HSE06 run on HfZr4Ga (P4/mmm, No. 123) finished: near-Fermi-level density of states (DOS, window half-width ≈ 0.2 eV) = 0.870 states/eV per atom
PBEsol run on TaRuN2 (Pmma) finished: near-Fermi-level density of states (DOS, window half-width ≈ 0.2 eV) = 0.555 states/eV per atom, Hill-averaged shear modulus GH = 169.3 GPa, Hill-averaged Young's modulus = 436.5 GPa, Poisson's ratio νH in the Hill approximation = 0.289, longitudinal acoustic velocity (polycrystalline average) = 6.661 km s⁻¹, vt (polycrystal) = 3.629 km s⁻¹